We ran LDA on Ga3TlS4 [I422, #97] (remark: doubtful: the cell and its end members may not have kept one structure) and found that its formation energy referenced to the I4/mcm phases of TlS and GaS is -109.8 meV/atom.
We ran MACE-MPA-0 (machine-learned potential) on GaTlS2 [I222, #23] (remark: doubtful: the cell and its end members may not have kept one structure) and found that its formation energy referenced to the I4/mcm phases of TlS and GaS is 17.35 meV/atom.